- triclinic Hf$_{2}$SnSiO$_{8}$ (P$\bar{1}$), -0.5% equibiaxial strain in (010): PBE (remark: doubtful: it includes the strain energy of another functional's geometry) energy difference ΔE with respect to the unstrained lattice 3.941 meV/atom